compound & space group & method & shear modulus [GPa] & Young's modulus [GPa] \\
\hline
hexagonal Ra3Al5 & P6_3/mmc, hexagonal & DFT-r2SCAN & 20 & 51 \\